Simulation summary

ScZr4Os5 (310) surface in P4/m; r²SCAN; surface energy 2.65 J/m²
Na3LiMg4Al2(PO4)6 in C2; r²SCAN; magnetic moment 0.00 μB per atom
lutetium sesquisulfide in R-3c; r²SCAN; shear modulus 35 GPa; Young's modulus 91 GPa
NaHg2InTe4 in I-4, temperature: 300; Boltzmann equation in PET-MAD, on a structure that the potential relaxed and DFT didn't; share of the lattice thermal conductivity that is tunnelling between modes at 300 K by the Boltzmann equation in a learned potential 16.09 %; share of the heat-carrying phonons' scattering that is by four-phonon collisions at 300 K by the Boltzmann equation in a learned potential 31.1 %; free path beyond which half of the heat is carried at 300 K by the Boltzmann equation in a learned potential 21.1 nm; lattice thermal conductivity along a at 300 K by the Boltzmann equation in a learned potential 0.47 W/(m K); lattice thermal conductivity along b at 300 K by the Boltzmann equation in a learned potential 0.47 W/(m K); lattice thermal conductivity along c at 300 K by the Boltzmann equation in a learned potential 0.42 W/(m K)
ordered CdTe0.5Se0.5 in P-4m2; r2SCAN with spin-orbit coupling; linear coefficient of the conduction edge's spin splitting in r2SCAN 0.02 eV Å; share of Rashba's pattern in the conduction edge's spins in r2SCAN 0.00 %; valley splitting of the valence edge in r2SCAN 0.000 meV
Sc8Tc4Cu3Au in Pm-3m; r²SCAN; formation energy -0.32 eV per atom
LiAuGa2Te4 in I-42m, temperature: 600, bands: hse06, carriers: electrons, doping: 19; strained cells' stresses (r2SCAN+rVV10); longitudinal modulus, as AMSET was given it 66 GPa
rutile TiO2 in P42/mnm; the Bethe-Salpeter equation (on r2SCAN's bands); binding energy of the lowest singlet exciton by the Bethe-Salpeter equation 0.229 eV; separation of the lowest singlet from the first that isn't dark 172 meV; height of the lowest singlet exciton above the lowest triplet 5.1 meV; vs expt.: exciton binding energy 6 meV (rutile)
TiGeO4 in P21/c; r²SCAN (remark: without LO-TO splitting); highest zone-center phonon 822 cm⁻¹
KLa2Ga3GeAs4O2 in P21/m, temperature: 300; r²SCAN; lattice thermal conductivity in its best direction at 300 K by the Boltzmann equation in r2SCAN 7.20 W/(m K); mean lattice thermal conductivity with one isotope of each element at 300 K by the Boltzmann equation in r2SCAN 5.38 W/(m K); share of the heat-carrying phonons' scattering that is by four-phonon collisions at 300 K by the Boltzmann equation in r2SCAN 7.0 %; free path beyond which half of the heat is carried at 300 K by the Boltzmann equation in r2SCAN 31.4 nm; lattice thermal conductivity along a at 300 K by the Boltzmann equation in r2SCAN 6.35 W/(m K); lattice thermal conductivity along b at 300 K by the Boltzmann equation in r2SCAN 7.20 W/(m K)
Sr2Tl in P-62m; r²SCAN; density 5.21 g/cm³; energy above competing phases 17 meV/atom; cohesive energy 2.28 eV/atom; states at Fermi level 0.43 per eV per atom
iridium(IV) oxide (310) surface in P42/mnm; r²SCAN; surface energy 2.27 J/m²
CuBe2AlS4 in I-4, temperature: 300, grain: 20, mass of: Cu, mass: 6.9; Boltzmann equation in r2SCAN, with Cu's mass set to 6.9; share of the lattice thermal conductivity that is tunnelling between modes at 300 K by the Boltzmann equation in r2SCAN, with one element's mass changed 0.16 %; share of the heat-carrying phonons' scattering that is by four-phonon collisions at 300 K by the Boltzmann equation in r2SCAN, with one element's mass changed 6.9 %; free path beyond which half of the heat is carried at 300 K by the Boltzmann equation in r2SCAN, with one element's mass changed 207.3 nm; lattice thermal conductivity along a at 300 K by the Boltzmann equation in r2SCAN, with one element's mass changed 55.68 W/(m K); lattice thermal conductivity along b at 300 K by the Boltzmann equation in r2SCAN, with one element's mass changed 55.68 W/(m K); lattice thermal conductivity along c at 300 K by the Boltzmann equation in r2SCAN, with one element's mass changed 52.25 W/(m K)
Li2Zr5N7 in C2/m; r²SCAN; phonon-limited resistivity at 300 K along the best direction in r2SCAN 77.79 μΩ cm; ratio of the highest to the lowest resistivity by direction in r2SCAN 2.25; phonon-limited resistivity at 77 K by Ziman's formula in r2SCAN 12.68 μΩ cm; rise of the phonon-limited resistivity with temperature at 300 K 0.418 % per K; Drude lifetime of the electrons at 300 K in r2SCAN 4.7 fs; plasma energy in r2SCAN 3.02 eV
Ta2MoN3 in P-62m; r²SCAN; magnetic moment 0.00 μB per atom
ScNb5C6 in C2/m; GGA-PBEsol; volume 11.1 Å³ per atom